Simulation summary

## gaseous CoF3⁺, sextet, cation of: cobalt trifluoride
PBE0-D3(BJ)//ωB97X-D3(BJ) results
remark: a ground state's spin is unsure
ΔEel(sextet → quartet): 0.14 eV

## gaseous MoS⁻, sextet, anion of: molybdenum monosulfide
PBE0-D3(BJ)//ωB97X-D3(BJ) results
remark: the quartet is spin-contaminated, so the true gap may differ much
ΔEel(sextet → quartet): 0.60 eV